AlN (space group F-43m) (temperature: 300, grain: 20) was studied in Boltzmann equation in the hybrid HSE06, where its average lattice thermal conductivity at 300 K from the Boltzmann transport equation (HSE06) equals 313.63 W/(m K), its smallest eigenvalue of κ_lat (HSE06, phonon BTE, T = 300 K) equals 313.63 W/(m K), its κL anisotropy (max/min) at 300 K from the HSE06 phonon BTE equals 1.00, its phonon ⟨Γ/ω⟩ at 300 K (HSE06, BTE) equals 0.18 %, its relative weight of the Wigner coherence term in κ_lat at 300 K (BTE with the HSE06 hybrid functional) equals 0.57 % and its κl,avg (HSE06, T = 300 K, grain size 20 nm) equals 39.9 W/(m K). In experiments on AlN (P63mc), the thermal conductivity is 285 W/(m K) (300 K).

N₄ScYZr₂ (space group R-3m, rhombohedral) (spin-orbit: if heavy) was studied in anisotropic Eliashberg theory in r²SCAN, where its anisotropic Eliashberg Tc with the r2SCAN functional (incl. SOC correction, if any) equals 2.1 K.

ordered Sn₀.₅Ge₀.₅Te (space group P6₃mc, hexagonal) was studied in derived from AMSET without the carriers' screening of phonons (r²SCAN's bands fitted to HSE06's, with spin-orbit coupling), and from the phonons' Boltzmann equation (r²SCAN+rVV10), where its maximum n-type thermoelectric figure of merit at 600 K (κL scaled from 300 K) equals 1.09.

Within r²SCAN+rVV10, from the Fermi surface, GaSn2Ge2 (space group I41/amd) is found to have a mean plasma energy ħω_p of 3.60 eV.

InGaSe3 (space group Cc) was studied in r²SCAN+rVV10, where its bulk modulus B equals 32 GPa.

Within PBEsol, Fr2SiO3 (space group C2/m) is found to have a shear elastic modulus of 8 GPa and a tensile modulus of 23 GPa.

Within Boltzmann equation in PET-OMat, on a structure that the potential relaxed and DFT didn't, BGdO₅Si (space group P2₁/c, monoclinic) (temperature: 300) is found to have a MLIP-BTE fraction of phonon thermal conductivity arising from intermode tunneling at 300 K of 6.27 %, a fraction of the scattering of heat-carrying phonons arising from four-phonon (4ph) processes at 300 K in a Boltzmann transport calculation with a machine learning interatomic potential (MLIP) of 2.2 %, a Λ50 at 300 K (phonon BTE, MLIP) of 48.1 nm, a lattice contribution to the a-axis thermal conductivity at 300 K (MLFF + BTE) of 5.75 W/(m K), a lattice contribution to the thermal conductivity along b at 300 K (Boltzmann transport, ML interatomic potential) of 6.83 W/(m K) and a c-axis κ_lat at 300 K from Boltzmann transport with a machine-learned force field of 5.72 W/(m K).

Within r²SCAN, Ba₇Bi₈O₂₄ (space group P-4m2, tetragonal) is found to have a net magnetic moment μ of 0.0 μ_B/atom.